- elemental silicon-I, interstitial N, charge 0, spin 1/2, about Cs symmetry, nucleus: Si with 4 Si at 2.29 to 2.36 Å, 2.29 Å from the atom with the most spin, mean of 2 alike: HSE (remark: the isotropic part lacks core polarization) smallest-magnitude principal value of the ²⁹Si hyperfine tensor -11.4 MHz, intermediate-magnitude principal value of the ²⁹Si hyperfine tensor -12.2 MHz, silicon-29 hyperfine interaction along the principal axis of strongest coupling -16.0 MHz